Calculated properties

| Compound | Space group | System | Functional | Remark | Result |
|---|---|---|---|---|---|
| amorphous indium gallium zinc oxide with an atomic ratio of In:Ga:Zn = 2:3:1 | - | Ga atom (bonded to 5 O; 2.99 Å from the defect) at interstitial H (charge +1; as a hydroxyl; nearest metals Ga at 2.4 Å, Ga at 2.5 Å, In at 2.7 Å, Ga at 2.9 Å and Ga at 3.0 Å) | LAK on r2SCAN geometries | such values missed their lab check; a learned potential made the glass | ⁷¹Ga C_Q 19.1 MHz |
| monoclinic ZrO2 | P21/c | Al on Zr's site next to a vacancy of O, charge +2, spin 1/2, on the O site with 3 Zr at a mean 2.09 Å, about C1 symmetry, nucleus: O with 1 Al at 1.85 Å and 2 Zr at 2.09 to 2.20 Å, 2.38 Å from the atom with the most spin | r2SCAN on HSE06 geometries | in a test radical the isotropic part was over 25% off the all-electron value | isotropic part of the ¹⁷O hyperfine tensor -40.2 MHz; ¹⁷O dipolar hyperfine coupling T (A∥ = a_iso + 2T) -23.3 MHz |
| β-ZrF4(100) with one added ZrF4 unit | - | reaction Zr(OCH3)3* + F* + CH3OH(g) → Zr(OCH3)4* + HF(g) at the added Zr atom (originally bonded to 6 F), 1.54 nm² cell | HSE06-D3(BJ)//r2SCAN+rVV10 | not checked against measurements | energy change on ligand uptake 0.23 eV |
| α-cristobalite SiO₂(101) with a single-silanol density of 4.9 nm⁻² | - | band of the Si-O stretch of OH bonded to Mg and Si (one mode per cell) at the reacting site after the step O-SiMe3* + MgCp2 → O-Mg(C5H5)* + Si(C5H5)Me3 (earlier: SiMe3(NMe2) binds at O-H and loses NMe2 as HNMe2), A_cell = 1.6 nm² | rev-vdW-DF2 | the product may have lower forms | mean bond length ⟨r⟩ of the stretching bonds 1.681 Å |
| ferroelectric LiNbO₃ | - | Ba-for-Li substitution (BaLi) | DD-RSH-CAM | - | distance between Ba and its nearest neighbor O in the +1 charge state 2.38 Å; off-center displacement of Ba (charge state +1) 0.53 Å; distance between Ba and its nearest neighbor O in the 0 charge state 2.38 Å; off-center displacement of Ba (charge state 0) 0.57 Å |
| bare Mo(110) | - | C atom (bonded to 3 H and N; C-N 1.45 Å) of intact adsorbed Mo(NMe2)4, coverage 0.89 per nm² | r2SCAN+rVV10 | partly dissociated, with a bond stretched by over 18% | smallest bond length d(C–H) 1.10 Å; max. C-H bond distance 1.11 Å; height along the surface normal, measured from the adsorbate-free slab's topmost heavy atom 4.7 Å |
| gaseous SiCl(OEt) | - | name: chloro(ethoxo)silicon | binary-encounter-Bethe (BEB) theory on G0W0 levels//ωB97X-D3(BJ) | not checked against measurements | electron kinetic energy at the ionisation cross-section peak (E_peak) 72 eV |
| the reaction Al(CH2CHCH2)Cl* → Al(CH2CHCH2)* + Cl* on Al-terminated Ni2Al3(10-11) | - | - | rev-vdW-DF2 | this method missed its lab check | activation barrier relative to the adsorbed reactant 0.20 eV |
| gaseous disilazane | - | Si atom (bonded to 3 H and N; one of 2 alike), isolated, in vacuum | all-electron r2SCAN ΔSCF on r2SCAN+rVV10 geometries | - | Si 2p3/2 binding energy shift relative to Si bonded to 4 H in gas-phase SiH₄ -0.08 eV |
| the aqueous cleavage of the Ge-Si bond of GeH(SiH3)2-SiH3 (a cluster model of SiGe) by water (helped by NH3) | - | 3 further explicit waters, etchant at 1 mol/L, an alternative to the lowest path found, direct path with no adduct | PBE0-D3(BJ)/SMD//B3LYP-D4 | this method missed its lab check; ωB97M-V's barriers for Ge and SiGe are far above those from measured etch rates | Gibbs free energy barrier at 25 °C (largest rise from the reactants or any preceding minimum) 174.0 kJ/mol |
| amorphous In-Ga-Zn oxide (In:Ga:Zn = 3:2:1) | - | O atom (bonded to 4 In; 2.76 Å from the defect) at an O vacancy with one H 6.8 Å away (charge +1; as H on metal; the missing O was bonded to 2 In, 1 Ga and 1 Zn; the metals nearest to the vacant site are Zn at 1.9 Å, In at 1.9 Å, Ga at 2.3 Å, In at 2.5 Å and In at 3.4 Å) | DFT (r2SCAN) | such values missed their lab check; a learned potential made the glass; includes a lasting rearrangement of the glass | C_Q(¹⁷O) 2.32 MHz; asymmetry η_Q of the quadrupole coupling tensor 0.80 |
| orthorhombic TiSi₂ | Fddd | Be impurity, chemical potentials bounded by the elemental phases or spontaneous vacancy formation, competing compounds not considered | PBEsol on r2SCAN geometries | the same calculation in r2SCAN missed its lab check | activation energy for Si-vacancy-mediated diffusion at equilibrium under Ti-rich conditions, referenced to the most stable site 2.58 eV; equilibrium activation energy for diffusion by the Si vacancy mechanism, relative to its most stable site (Si-rich limit) 3.94 eV |
| TiO₂-ended tetragonal SrTiO₃(001) after HF adsorption at 5.0 per nm² on the bare surface | - | removal of one surface atom as TiF4(g), A = 1.21 nm² per surface cell | rev-vdW-DF2//r2SCAN+rVV10 | not checked against measurements; a rebuilt layer, which a real surface needn't reach; an upper bound | energy required for removal at the least strongly held site found, any ligands being taken from the surface 5.28 eV |
| tetragonal Nb₄N₃ | I4/mmm | vacancy-assisted Cd migration, on the Nb sublattice, in a pair with one Nb vacancy | PBEsol on r2SCAN geometries | not checked against measurements | solute–vacancy binding energy (positive = attractive) 0.27 eV |
| the aqueous cleavage of the Si-N bond of SiCl(OH)2-NHSiH3 (a cluster model of nitride with leftover Cl) by two HF | - | 3 further explicit waters, etchant at 1 mol/L, its parts already together, associative path | LC-ωPBE-D3(BJ)/SMD//B3LYP-D4 | this method missed its lab check; ωB97M-V's Si-N barriers are far below those from measured etch rates | Gibbs free energy barrier at 25 °C (largest rise from the reactants or any preceding minimum) 53.5 kJ/mol; log10 of the per-bond transition state theory rate in s⁻¹ at 25 °C with 1 M preformed etchant complex 3.4 |
| rock-salt MgO | - | defect pair of a Ti-for-Mg substitution and a B-for-Mg substitution (TiMg–BMg), charge -1, spin 1, about Cs symmetry, nucleus: Ti with 6 O at 2.08 to 2.28 Å and 1 B at 2.17 Å, part of the defect and with the most spin | PBEsol on HSE06 geometries | transition-metal guests' couplings missed their lab check; the orbital term is left out, and may be large | dipolar hyperfine constant T for ⁴⁷Ti (A∥ = a_iso + 2T) -5.05 MHz |
| gas-phase ligand-exchange reaction TiH₃F + AlH₃ → TiH₄ + AlH₂F | - | - | collision-limit rate theory on CCSD(T)//ωB97X-D3(BJ) | not checked against measurements; no saddle was found, and the real rate may be far lower; the pair may be trapped as a complex | log10 of an upper limit on the rate constant (cm³ molecule⁻¹ s⁻¹) at 100 °C in the high-pressure limit -17.2; log10 of an upper limit on the rate constant (cm³ molecule⁻¹ s⁻¹) at 200 °C in the high-pressure limit -15.5; log10 of an upper limit on the rate constant (cm³ molecule⁻¹ s⁻¹) at 300 °C in the high-pressure limit -14.3; log10 of an upper limit on the rate constant (cm³ molecule⁻¹ s⁻¹) at 400 °C in the high-pressure limit -13.5 |
| amorphous Ga-Zn oxide (Ga:Zn = 1:1) | - | O atom (neighbours Ga at 1.85 Å (which has 4 O), Ga at 1.86 Å (4 O), Zn at 2.10 Å (3 O); 3.36 Å from the defect) at an O vacancy (charge 0; the missing O was bonded to 2 Ga and 1 Zn; nearest metals Ga at 1.6 Å, Zn at 1.7 Å, Ga at 2.8 Å, Zn at 3.0 Å and Ga at 3.2 Å), 1 eV broadening, energy scale calibrated to ZnO's measured peak | r2SCAN with a full core hole | not checked against measurements; a learned potential made the glass | absolute height of the 1st of 3 peaks in the oxygen K-edge absorption spectrum 1.12 Mb; oxygen K-edge photoabsorption cross section at peak 2 of 3 0.88 Mb; absolute height of the 3rd of 3 oxygen K-edge absorption peaks 0.44 Mb |
| wurtzite AlN | P6₃mc | Sb-for-N substitution (SbN), charge +2, spin 1, about Cs symmetry, nucleus: Al with 3 N at 1.83 to 1.86 Å and 1 Sb at 2.48 Å, 2.48 Å from the atom with the most spin, mean of 2 alike | hybrid DFT (HSE06) | the isotropic part lacks core polarization | ²⁷Al principal hyperfine constant A_ii (smallest in magnitude) -4.93 MHz; intermediate-magnitude principal component of A(²⁷Al) -5.25 MHz; largest-magnitude principal component of A(²⁷Al) 12.5 MHz |
| MgZn3Se4 | P-43m | interstitial Cr, an ordered alloy | DD-RSH-CAM | a lower state may be missing; this method missed its lab check on levels | zero-phonon line energy E_ZPL for capture of an electron by the defect with charge +2 1.88 eV; Franck–Condon shift for electron capture at charge +2 0.50 eV; E_em (radiative e⁻ capture, initial charge +2) 1.38 eV; 300 K emission peak width (FWHM) for capture of a CBM electron by the +2 charge state 0.39 eV |
| Al(CH₃)₂–H bond-breaking step AlH(CH₃)₂* → Al(CH₃)₂* + H* on Al-terminated Al₃Ta(110) with 3.6 N(CH₃)₂ nm⁻² preadsorbed | - | lateral cell area: 1.4 nm² | harmonic transition-state theory on r2SCAN+rVV10//rev-vdW-DF2 | the same calculation in rev-vdW-DF2 missed its lab check on clean surfaces' barriers; the layer rearranges into a higher form than its reference, and a lower one may exist | log10 of the site-normalized backward rate constant in s⁻¹ at unit coverages, 300 °C 6.7 |
| bare β-Si3N4(0001) | - | reaction SiH2(NEt2)2 → SiH2(NEt2)* + NEt2* (dissociative adsorption), lateral cell size 1.50 nm² | rev-vdW-DF2//r2SCAN+rVV10 | not checked against measurements; other bonds change too | E_rxn of the product vs. separated reactants -5.20 eV |
| P-3m1 hexagonal La₂O₃ (0001) film, free-standing, 6 cation layers | - | 2×2 surface cell of 53 Å² with 1 Sc on La sites in the second cation layer from the surface, unterminated, Miller indices referred to a 3.9 × 3.9 × 6.1 Å cell | LDA on r2SCAN+rVV10 geometries | not checked against measurements | solution energy (taking up bixbyite Sc2O3 and giving off hexagonal La2O3) 0.849 eV per Sc; Δ(E_vac,near − E_vac,far) on doping (faces near to and far from the dopants) 0.13 eV |
| Ce-doped antipolar orthorhombic Pbca ZrO₂ with 12.5% of the cation sites occupied by Ce | - | polar-phase (001) in-plane lattice, ε_∥ = -2%, this phase in its lowest-energy epitaxial orientation, single quasirandom Zr₂₈Ce₄O₆₄ supercell | DFT (r2SCAN) | not checked against measurements | pseudocubic lattice parameter, shortest axis 5.021 Å; median of the three pseudocubic lattice parameters 5.217 Å; longest pseudocubic axis 5.318 Å |
| ordered Hf₀.₅Zr₀.₅O₂ | Pc | defect pair of a W-for-Hf substitution and a F-for-O substitution (WHf–FO), polar orthorhombic phase, Hf and Zr in alternate (001) planes, charge -1, spin 1, on the O site with 2 Hf and 1 Zr at a mean 2.11 Å, about C1 symmetry, nucleus: O with 2 Zr at 1.99 to 2.10 Å and 1 W at 2.06 Å, 2.06 Å from the atom with the most spin | DD-PBE0 on HSE06 geometries | - | isotropic part of the ¹⁷O hyperfine tensor -1.26 MHz; ¹⁷O dipolar hyperfine coupling T (A∥ = a_iso + 2T) -3.20 MHz; net spin within the atom's Voronoi cell 0.094 electrons |
| cubic HfC | Fm3̄m | vacancy-assisted La migration, on the Hf sublattice, in a pair with one Hf vacancy | optB86b-vdW on r2SCAN geometries | not checked against measurements | solute–vacancy binding energy (positive = attractive) 2.40 eV |
| cubic Mo₃Al | Pm3̄n | vacancy-assisted In migration, Mo sublattice, paired with V_Mo, rich limits at the elemental references or the onset of spontaneous vacancy formation, other compounds not considered | DFT (r2SCAN) | this method missed its lab check; an upper bound; diffusion in real samples may be far faster | activation energy of diffusion with equilibrium vacancies, Mo-rich 5.86 eV; activation energy of diffusion with equilibrium vacancies, Al-rich 5.52 eV |
| β-Ga2O3 | C2/m | Be on Ga's site next to a vacancy of Ga, charge -1, spin 1/2, on the Ga site with 4 O at a mean 1.84 Å and the Ga site with 6 O at a mean 2.00 Å, about C1 symmetry, nucleus: Ga with 5 O at 1.87 to 1.99 Å, part of the defect, 3.3 Å from the atom with the most spin | r2SCAN on HSE06 geometries | this charge is never the stable one; the ground state is unsure; the sign means little, as η is near 1 | nuclear quadrupole coupling constant (NQCC) of gallium-69 29.9 MHz |
| amorphous In-Ga-Zn oxide (In:Ga:Zn = 1:4:1) | - | Ga atom (neighbours O at 1.87, 1.88 and 1.90 Å; H at 1.59 Å; nearest metal In at 2.97 Å; 1.54 Å from the defect) at an O vacancy holding one H (charge -1; as H on metal; the missing O was bonded to 3 Ga; nearest metals Ga at 1.5 Å, Ga at 2.1 Å, Ga at 2.4 Å, Ga at 3.7 Å and Ga at 3.8 Å) | r2SCAN ΔSCF | not checked against measurements; a learned potential made the glass; metals trap two of the electrons, and in HSE06 such forms are almost never as stable as charge +1; without the cell's charged background, about 0.2 eV higher per unit of positive charge | Ga 2p binding energy relative to the average for gallium in the defect-free film -0.24 eV |
| an O vacancy near the interface of Al2O3 on In-terminated InP(001) | - | 1.1 Å into the amorphous Al2O3 from interface 1, the upper cation-terminated (001) face of InP against Al2O3, at a site bonded to 2 Al + 1 In | DFT (r2SCAN) | one site in one model; a lower structure may be missing; the same calculation in HSE06 missed its lab check | effective electron correlation energy, U_eff, of the defect in charge state +1 0.22 eV |
| amorphous indium gallium zinc oxide with an atomic ratio of In:Ga:Zn = 1:3:6 | - | hydroxyl's O at interstitial H (charge -1; with two electrons trapped on metals) | LAK ΔSCF on r2SCAN geometries | a learned potential made the glass; without the cell's charged background, about 0.2 eV higher per unit of positive charge; some sites may ionize in a larger cell; some sites include a lasting rearrangement of the glass; most sites are probably less stable than at charge +1 | ΔE_B(O 1s) relative to the O average in the defect-free film (mean of 32 sites) 1.00 eV; O 1s core-level shift (CLS) from the mean O 1s BE of the defect-free film, minimum across 32 sites 0.04 eV; O 1s core-level shift (CLS) from the mean O 1s BE of the defect-free film, maximum across 32 sites 2.24 eV; average O 1s BE shift for the 7 sites with 1 Ga and 1 Zn nearest neighbors (vs. the O mean in the defect-free film) 1.03 eV; average O 1s BE shift for the 9 sites with 1 Ga and 2 Zn nearest neighbors (vs. the O mean in the defect-free film) 1.34 eV; average O 1s BE shift for the 3 sites with 1 In and 2 Zn nearest neighbors (vs. the O mean in the defect-free film) 0.97 eV |
| HI adsorbed on a (111) rhodium surface already carrying 1.9 acetylacetonate groups per square nanometer | - | 1.57 nm² cell, acac: acetylacetonate | optB88-vdW//rev-vdW-DF2 | the same calculation in rev-vdW-DF2 missed its lab check on clean surfaces | adsorption energy E_ads (negative = bound) -0.69 eV |